r2SCAN predicts that substitutional niobium on the tantalum site (site 3 of 4) in V2Ta4C3 (space group P3m1) (substituted fraction x = 1/16) has a ΔE_sub of 0.17 eV.
PET-OMAD-S (machine-learned potential) predicts that substitutional indium on the tin site in SnScMg2 (space group P4/mmm) (substituted fraction x = 1/8) has a ΔE_sub of 0.46 eV.
BEEF-vdW predicts that substitutional arsenic on the silicon site in PdLaMgSi2 (space group I-4m2) (substituted fraction x = 1/10) (remark: doubtful: it includes the strain energy of another functional's geometry) has a ΔE_sub of -0.45 eV.
MACE-MPA-0+D3(BJ) (machine-learned potential) gives In substituting for Sn in CuSnBi (space group F-43m) (1 in 8) a ΔE_sub of 0.01 eV.
r2SCAN predicts that substitutional iron on the tungsten site in scheelite-type barium tungstate (substituted fraction x = 1/4) has a ΔE_sub of 6.29 eV.
r2SCAN+D3(BJ) gives Li substituting for Sb (site 2 of 3) in SbTe (space group P-3m1) (1 in 24) a ΔE_sub of -1.54 eV.
PBEsol predicts that substitutional cadmium on the gold site in AgAuPdCa (space group I-4m2) (substituted fraction x = 1/8) has a ΔE_sub of 0.44 eV.
SCAN+rVV10 predicts that substitutional indium on the antimony site in Pt7CaSb2P2 (space group I4/mmm) (substituted fraction x = 1/4) (remark: doubtful: it includes the strain energy of another functional's geometry) has a ΔE_sub of 0.09 eV.
optB88-vdW predicts that substitutional lead on the aluminum site in AlGa4As5 (space group I-4) (substituted fraction x = 1/4) (remark: doubtful: it includes the strain energy of another functional's geometry) has a ΔE_sub of 2.00 eV.
MS-PBEl gives substitutional bromine on the selenium site (site 1 of 3) in Cr7Se8 (space group C2/m) (substituted fraction x = 1/16) (remark: doubtful: it includes the strain energy of another functional's geometry) a ΔE_sub of 1.08 eV.
MACE-MPA-0 (machine-learned potential) gives substitutional aluminum on the germanium site in Ir2Ti3Ge3 (space group P-62m) (substituted fraction x = 1/9) a ΔE_sub of -0.08 eV.
BLYP predicts that Pb substituting for Al in Fe6GaAl (space group P4/mmm) (1 in 4) (remark: doubtful: it includes the strain energy of another functional's geometry) has a ΔE_sub of 3.22 eV.
r2SCAN+D3(BJ) gives substitutional niobium on the copper site in cubic copper nitride (substituted fraction x = 1/24) (remark: doubtful) a ΔE_sub of 0.99 eV.
LDA predicts that substitutional indium on the aluminum site in aluminum nitride (space group P42/mnm) (substituted fraction x = 1/32) (remark: doubtful: it includes the strain energy of another functional's geometry) has a ΔE_sub of 3.52 eV.
PBEsol gives Na substituting for Ca in Ca3YAu4 (space group Im-3m) (1 in 12) a ΔE_sub of 1.09 eV.
r2SCAN predicts that substitutional silver on the gold site in Al2AuZr2 (space group C2/m) (substituted fraction x = 1/6) has a ΔE_sub of 1.22 eV.
LDA predicts that S substituting for Se in GeSe2 (space group I-42d) (1 in 32) (remark: doubtful: it includes the strain energy of another functional's geometry) has a ΔE_sub of -0.32 eV.
r2SCAN predicts that substitutional lead on the tin site in Sn3Pt2 (space group R-3c) (substituted fraction x = 1/18) has a ΔE_sub of 0.39 eV.
PBEsol predicts that substitutional arsenic on the sulfur site (site 1 of 2) in cadmium sulfide (space group Pmmn) (substituted fraction x = 1/12) has a ΔE_sub of 2.21 eV.
LDA gives substitutional rhenium on the silicon site in stishovite (silica) (space group P42/mnm) (substituted fraction x = 1/16) (remark: doubtful: it includes the strain energy of another functional's geometry) a ΔE_sub of 6.79 eV.
PBEsol gives Ru substituting for Si in akimotoite (MgSiO3) (space group R-3) (1 in 14) a ΔE_sub of 6.57 eV.
PET-OMat-S (machine-learned potential) predicts that substitutional rhodium on the platinum site in platinum diselenide (space group R-3m) (substituted fraction x = 1/8) (remark: doubtful: it includes the strain energy of another functional's geometry) has a ΔE_sub of 0.02 eV.
LDA gives substitutional gallium on the cadmium site in AlCdAgTe3 (space group Cm) (substituted fraction x = 1/6) (remark: doubtful: it includes the strain energy of another functional's geometry) a ΔE_sub of 0.91 eV.
rev-vdW-DF2 gives substitutional selenium on the molybdenum site in cubic perovskite MoBaO3 (substituted fraction x = 1/8) (remark: doubtful: the cell's symmetry or starting geometry may have kept it from a lower structure) a ΔE_sub of 5.82 eV.
MACE-MPA-0 (machine-learned potential) predicts that substitutional aluminum on the indium site (site 1 of 2) in InCsBr3 (space group R-3) (substituted fraction x = 1/6) has a ΔE_sub of -0.83 eV.
SG4 gives substitutional hafnium on the yttrium site (15-fold site) in Y5As3 (space group P63/mcm) (substituted fraction x = 1/20) (remark: doubtful: it includes the strain energy of another functional's geometry) a ΔE_sub of 1.00 eV.
r2SCAN gives substitutional hafnium on the zirconium site in PdTiZr (space group P4/nmm) (substituted fraction x = 1/8) a ΔE_sub of -0.06 eV.
r2SCAN+D3(BJ) gives substitutional calcium on the strontium site in alpha-VSr2O4 (substituted fraction x = 1/10) (remark: doubtful: it includes the strain energy of another functional's geometry) a ΔE_sub of 0.05 eV.
MS0 predicts that substitutional tungsten on the hafnium site (14-fold site) in Hf6BGe2 (space group P31m) (substituted fraction x = 1/18) (remark: doubtful: it includes the strain energy of another functional's geometry) has a ΔE_sub of 0.39 eV.
PBEsol predicts that substitutional tungsten on the nickel site in NiV3 (space group Pm-3n) (substituted fraction x = 1/8) has a ΔE_sub of 0.77 eV.
PET-OMat-S (machine-learned potential) predicts that substitutional silver on the cadmium site in Hg3CdSTe3 (space group Pmm2) (substituted fraction x = 1/4) has a ΔE_sub of 1.06 eV.
PBEsol predicts that substitutional scandium on the zirconium site in cesium zirconate (space group Cmcm) (substituted fraction x = 1/6) has a ΔE_sub of 2.83 eV.